DFT results

## rutile O₂Ti(100) surface (P4₂/mnm, tetragonal), film thickness 4.6 Å
DFT (PBEsol) results
average nearest-neighbor distance: 1.811 Å
separation of the film's two opposite outermost atomic planes: 4.079 Å
separation of the closest pair of atoms: 1.801 Å